Computed values

[r2SCAN shifted to the HSE06 gap] Cu2GeSe2S (No. 36): n(0) = 3.28, high-frequency dielectric constant ε∞ = 10.8, real part of the complex refractive index at 589 nm = 3.01, Δn(λ → ∞) = 0.175, Δn at 589 nm = 0.398, optical absorption edge at 1 μm⁻¹ (direct transitions only) = 1.01 eV
[r2SCAN meta-GGA] Sc2AuN (No. 63): magnetic moment = 0.07 Bohr magnetons per atom